{"compound": "La2MoO6", "space_group": "I41/acd", "system": "interstitial Mo", "method": "r²SCAN with HSE06 band edges", "zero phonon line (electron capture at charge +6) [eV]": 2.16, "relaxation energy (electron capture at charge +6) [eV]": 0.67, "mean phonon energy (electron capture at charge +6) [meV]": 59, "lower bound on the Huang Rhys factor (electron capture at charge +6)": 11.2, "classical barrier to nonradiative capture (electron capture at charge +6) [eV]": 0.83, "emission peak if radiative (electron capture at charge +6) [eV]": 1.49}
{"compound": "wurtzite AlN", "space_group": "P63mc", "system": "Ga on Al's site next to a vacancy of Al", "method": "HSE06", "remark": "Ga_Al–v_Al can rearrange into a lower defect", "transition level above valence band (-2/-3) [eV]": 2.86, "transition level below conduction band (-2/-3) [eV]": 2.74}
{"compound": "CuIn2PS2", "space_group": "I-4m2", "system": "Cu_In defect", "method": "r²SCAN with HSE06 band edges", "remark": "further charges may be stable", "unpaired electrons (charge -1)": 1, "unpaired electrons (charge -2)": 0.00}
{"compound": "boron arsenide", "space_group": "F-43m", "system": "diffusion of the Hf_B-V_B complex, zinc-blende, 2- charge state", "method": "HSE06", "remark": "In r2SCAN the search met a form with two or more host atoms on other elements' sites, 1.5 eV under the path's top; In r2SCAN, at the lowest form, the triplet lies only +0.37 eV from the closed shell before it relaxes, and it has a path only in the smaller cell", "migration barrier (in all three dimensions) [eV]": 3.19}
{"compound": "Sr4Mn3O10", "space_group": "Cmce", "system": "(010) surface, ending in O over Sr and Mn, from the bulk band edges", "method": "HSE06", "electron affinity [eV]": 1.29}
{"compound": "B-tantalum pentoxide", "system": "Ta_i defect, under the most favorable growth conditions for the defect", "method": "r²SCAN with HSE06 band edges", "remark": "further charges may be stable", "formation energy with Fermi level at valence band top (charge +5) [eV]": -16.64, "formation energy with Fermi level at valence band top (charge +4) [eV]": -12.96, "formation energy with Fermi level at valence band top (charge +3) [eV]": -9.45, "formation energy with Fermi level at valence band top (charge +2) [eV]": -5.67, "formation energy with Fermi level at valence band top (charge +1) [eV]": -1.92, "formation energy with Fermi level at valence band top (charge 0) [eV]": 2.27}
{"compound": "(10-2)-oriented C6H16Ag2Cl4N2 surface", "space_group": "P21/c", "system": "2 H (out of 3 H) termination above C, H (out of 3 H) and Cl", "method": "r²SCAN+rVV10", "outer atoms move out from slab middle (H) [Å]": 0.03}
{"compound": "HoAl3(BO3)4", "space_group": "R32", "system": "Si on B's site, site 9e at 0.44 0 0.5", "method": "r²SCAN with HSE06 band edges", "remark": "further charges may be stable; 4f levels left out", "transition level above valence band (+1/-1) [eV]": 5.38, "transition level below conduction band (+1/-1) [eV]": 2.15}